Simulation summary

MgZn6Te7 in R3m, +2.25% biaxial strain in the (11-20) plane, other dimensions held; r²SCAN; mean electron effective mass: 0.11 electron masses
monoclinic thiocarbamide in No. 14, at 4 GPa; vdW-DF-C09; hole mass (harmonic mean over directions): 1.868 m_e